{"compound": "amorphous SiO2 surface model (OH coverage = 4.1 nm⁻²)", "system": "band of the Si-O stretch of O bonded to Hf and Si (one mode per cell) at the reacting site before the step O-H* + O-Hf(NEtMe)3* → (O)2Hf(NEtMe)2* + HNEtMe (earlier: Hf(NEtMe)4 binds at O-H and loses NEtMe as HNEtMe), 1.5 nm² per periodic cell", "method": "GGA-PBEsol", "remark": "one small patch, and a learned potential made the glass", "mean length of the stretching bonds [Å]": 1.626}
{"compound": "otherwise unpassivated Si(001)-2×1 surface", "system": "band of the symmetric Si-H stretch of SiH2 bonded to two Si (one mode per cell) at the reacting site before the step SiH2* → Si* + H2(g) (bridging the two atoms of one dimer (Si and Si)), 2.4 nm² per periodic cell", "method": "r²SCAN+rVV10", "mean length of the stretching bonds [Å]": 1.482, "Cartesian force constant between the bond's two atoms (along the bond) [eV/Å²]": 17.0}